DFT results

AcBr$_2$I(010) (Cmcm, orthorhombic) (film thickness 12.2 Å) was studied in DFT-HSE06, where its E$_{vac}$ − E$_{CBM}$ equals 3.20 eV.
A sheet of SnAs (R3m) (1 layer) was studied in rVV10, where its E$_f$ equals 0.07 eV per atom.
A neutral As vacancy (next to 3 Hf and 3 Sr) in SrHf3As4 (P63/mmc) (48-atom cell) was studied in HISS, where its near-Fermi-level density of states (DOS, window half-width ≈ 0.4 eV) equals 0.293 states/eV per atom.
Within DFT-HSE06, WCuAl(0001) (P3$_1$12, trigonal) (film thickness 4.2 Å) (remark: doubtful: it includes the strain energy of another functional's geometry) is found to have a surface energy γ of 1.76 J m-2.
A neutral C vacancy (site 4 of 6) in TiHf4NbC6 (P3m1) (48-atom cell, from the pure elements) was studied in PET-OMAD-S (machine-learned potential), where its formation enthalpy equals 1.23 eV.
Within DFT-HSE06, a $\mathrm{Ge_{Al}}$ center (site 1 of 3) in WAl$_5$ (P6$_3$22, hexagonal) (1 out of 40) (remark: doubtful: it includes the strain energy of another functional's geometry) is found to have a substitution energy of 0.97 eV.
HfFeP (Pnma, orthorhombic) was studied in SevenNet-l3i5 (machine-learned potential), where its volume equals 13.7 Å^3/atom.
Within DFT-PBEsol, a neutral Al-on-Cu antisite (next to 3 Al, 6 Cu and 3 Ni) in NiCu2Al2 (R3m) (35-atom cell) is found to have a near-Fermi-level density of states (DOS, window half-width ≈ 0.4 eV) of 0.474 states/eV per atom.
La$_2$Y$_2$O (P4/mmm, tetragonal) was studied in HSE03, where its near-Fermi-level density of states (DOS, window half-width ≈ 0.4 eV) equals 0.841 states/eV per atom.
Within PET-OMat-S (machine-learned potential), FeRuZn$_6$ (Cmcm, orthorhombic) (remark: not the ground state) is found to have a volume of 13.8 Å^3/atom.
Cs$_2$MnSnTe$_4$(001) (Fddd, orthorhombic) (film thickness 12.7 Å) was studied in DFT-r2SCAN, where its valence band maximum below the vacuum level equals 4.39 eV.
A $\mathrm{Ga_{Zn}}$ center in Na$_2$CaZn$_2$O$_4$ (C2/m, monoclinic) (1 out of 6) was studied in DFT-PBEsol, where its calculated largest eigenvalue gap in the neighborhood of the Fermi level equals 1.741 eV and its calculated energy separation between the highest filled and lowest empty states equals 0.000 eV.
CuAl$_4$(11$\bar{2}$0) (R$\bar{3}$m, rhombohedral) (film thickness 11.2 Å) was studied in DFT-PBEsol, where its surface energy γ equals 1.18 J m-2.
Within DFT-HSE06, a $\mathrm{C_{N}}$ center in Hf$_2$GeN (P6$_3$/mmc, hexagonal) (1 out of 8) is found to have a near-Fermi-level density of states (DOS, window half-width ≈ 0.4 eV) of 0.301 states/eV per atom.
Within BEEF-vdW, the (100) surface of HfCoSi (P4/nmm) (9.2 Å film) (remark: doubtful: it includes the strain energy of another functional's geometry) is found to have a surface energy γ of 2.59 J m-2.
Within r2SCAN+SOC, a two-dimensional structure of HfNb$_2$Se$_6$ (C2/m, monoclinic) (1-layer) (remark: doubtful: it includes the strain energy of another functional's geometry) is found to have an E$_f$ of -1.11 eV per atom.